Within HSE06, Pb4Cd2Se3S3 (C2) (remark: doubtful: it includes the strain energy of another functional's geometry) is found to have a mixing enthalpy with respect to Immm Pb$_2$CdS$_3$ and Immm Pb$_2$CdSe$_3$ of 6.006 meV per atom.
CdPb$_2$SeS$_2$ (C2/c) was studied in HSE06 (remark: doubtful: it includes the strain energy of another functional's geometry), where its mixing enthalpy with respect to Immm Pb$_2$CdS$_3$ and Immm Pb$_2$CdSe$_3$ equals 1.965 meV per atom.